Calculations on a Si atom (bonded to 3 Si at 2.34 to 2.39 Å; 2.1 Å from the defect's centre; 6.7 Å into the Si from the interface) at a Si vacancy (charge -1; spin moment 1 μB; 6.7 Å into the Si from the interface) in a stack of SiO2/Si(110) stack with HSE06 ΔSCF (remark: atoms' shifts narrowly missed their lab check; one small model of the interface; the mean of any spin-split line; the frozen core made Si's shifts 12% too large in test molecules; not converged with the cell's size) yield a change in the same atom's Si 2p binding energy on introducing the defect of -1.17 eV. With PBEsol ΔSCF on r²SCAN geometries, we obtain for the S–B complex (SSi–BSi) in diamond cubic Si (charge +1, atom: Si with 1 S at 2.33 Å and 3 Si at 2.35 to 2.37 Å, 2.3 Å from the defect) (remark: such values missed their lab check; one k-point can split like atoms by about 0.3 eV; the frozen core may make Si's shifts 10 to 20% too large; less sure, as charge may have moved towards the hole) a Si 2p core-level shift (CLS) referenced to the ideal bulk crystal of 1.10 eV. With PBEsol ΔSCF on HSE06 geometries, we obtain for the mean line of the regular Si atoms inside the amorphous SiO2 on the channel's lower face in a stack of HfO2/SiO2 on Si(001) (model 2) (remark: one small model of the interface; the frozen core made Si's shifts 12% too large in test molecules; includes this model's interface dipole) a ΔE_B(Si 2p) referenced to the average line position inside the silicon of 3.23 eV. Calculations on a Si atom (bonded to 1 O at 1.63 Å, 2 C at 1.78 to 1.91 Å and 1 N at 1.79 Å; 1.8 Å from the defect's centre; 0.8 Å into the 4H-SiC from the interface) at a C dangling bond (backed by three Si) (charge -1; 0.7 Å into the 4H-SiC from the interface) in a stack of SiO2/4H-SiC(11-20) structure after nitridation with HSE06 ΔSCF (remark: atoms' shifts narrowly missed their lab check; one small model of the interface; the frozen core made Si's shifts 12% too large in test molecules) yield a change in the same atom's Si 2p binding energy on introducing the defect of -1.10 eV. Calculations on a Si atom (bonded to 4 Si at 2.35 Å; 8.5 Å into the Si0.75Ge0.25 from the interface) in a stack of SiO2 on Si0.75Ge0.25(110) strained to Si with r²SCAN ΔSCF on HSE06 geometries (remark: atoms' shifts narrowly missed their lab check; one small model of the interface; the frozen core made Si's shifts 12% too large in test molecules) yield a ΔE_B(Si 2p) referenced to the average line position inside the Si0.75Ge0.25 of -0.03 eV.